DFT-r2SCAN predicts that an O atom (bonded to 1 In and 3 Zn; 2.77 Å from the defect) at an O vacancy holding two H (charge +2; as one H on metal and a hydroxyl; the missing O was bonded to 4 Zn; nearest metals Zn at 1.9 Å, Zn at 1.9 Å, Zn at 2.1 Å, Zn at 3.2 Å and Zn at 3.4 Å) in amorphous In-Zn oxide (In:Zn = 1:3) (remark: such values missed their lab check; a learned potential made the glass) has a ¹⁷O quadrupolar coupling constant C_Q of -2.07 MHz and an EFG asymmetry parameter η of 0.62.
DFT-r2SCAN predicts that an O atom (bonded to 4 In; 3.26 Å from the defect) at interstitial H (charge -1; as a hydroxyl; nearest metals Ga at 2.6 Å, Ga at 2.6 Å, In at 2.6 Å, Ga at 2.6 Å and In at 2.7 Å) in amorphous In-Ga-Zn oxide (In:Ga:Zn = 3:2:1) (remark: such values missed their lab check; a learned potential made the glass; it may ionize in a larger cell; metals trap two of the electrons, and in HSE06 such forms are almost never as stable as charge +1) has a ¹⁷O quadrupolar coupling constant C_Q of 1.68 MHz and an EFG asymmetry parameter η of 0.81.
HSE06 on r2SCAN geometries predicts that an O atom (bonded to 2 Ga; 2.69 Å from the defect) at an O vacancy with one H 2.8 Å away (charge -1; as H on metal; the missing O was bonded to 2 Ga and 1 Zn; the metals nearest to the vacant site are Ga at 1.5 Å, Ga at 1.5 Å, Zn at 2.6 Å, Ga at 3.5 Å and Zn at 3.5 Å) in amorphous gallium zinc oxide with an atomic Ga:Zn ratio of 2:1 (remark: such values missed their lab check; a learned potential made the glass; metals trap two of the electrons; the sign means little, as η is near 1) has a ¹⁷O quadrupolar coupling constant C_Q of -5.41 MHz.
HSE06 on r2SCAN geometries gives an O atom (bonded to 2 In and 1 Zn; 3.63 Å from the defect) at an O vacancy holding one H (charge +1; as H on metal; the missing O was bonded to 3 In; nearest metals In at 2.0 Å, In at 2.3 Å, In at 2.3 Å, Zn at 3.0 Å and In at 3.4 Å) in amorphous indium zinc oxide with an atomic In:Zn ratio of 5:1 (remark: such values missed their lab check; a learned potential made the glass) a ¹⁷O quadrupolar coupling constant C_Q of 3.55 MHz.
LAK on r2SCAN geometries predicts that an O atom (bonded to 4 In; 3.15 Å from the defect) at an O vacancy (charge +2; the missing O was bonded to 4 In; nearest metals In at 2.1 Å, In at 2.3 Å, In at 2.6 Å, In at 2.7 Å and In at 3.3 Å) in amorphous In2O3 (remark: such values missed their lab check; a learned potential made the glass) has a ¹⁷O quadrupolar coupling constant C_Q of 2.03 MHz.
HSE06 on r2SCAN geometries predicts that an O atom (bonded to 2 Ga and 1 Zn at 1.81 to 1.93 Å) in amorphous gallium zinc oxide with an atomic Ga:Zn ratio of 1:1 (defect-free, quenched sample 7) (remark: such values missed their lab check; a learned potential made the glass) has a ¹⁷O quadrupolar coupling constant C_Q of 5.31 MHz.
LAK on r2SCAN geometries predicts that an O atom (bonded to 1 Ga and 2 Zn; 3.68 Å from the defect) at an O vacancy (charge +2; the missing O was bonded to 1 Ga and 3 Zn; nearest metals Zn at 2.0 Å, Zn at 2.4 Å, Zn at 2.6 Å, Ga at 2.6 Å and Zn at 3.0 Å) in amorphous gallium zinc oxide with an atomic Ga:Zn ratio of 1:5 (remark: such values missed their lab check; a learned potential made the glass) has a ¹⁷O quadrupolar coupling constant C_Q of 3.11 MHz.
LAK on r2SCAN geometries predicts that an O atom (bonded to 2 In and 2 Ga; to 1 In and 2 Ga without the defect; 3.27 Å from the defect) at interstitial H (charge -1; as a hydroxyl; nearest metals Ga at 2.5 Å, In at 2.5 Å, In at 2.9 Å, In at 2.9 Å and Ga at 2.9 Å) in amorphous indium gallium oxide with an atomic In:Ga ratio of 2:1 (remark: such values missed their lab check; a learned potential made the glass; metals trap two of the electrons, and in HSE06 such forms are almost never as stable as charge +1; includes a lasting rearrangement of the glass) has a ¹⁷O quadrupolar coupling constant C_Q of -1.42 MHz.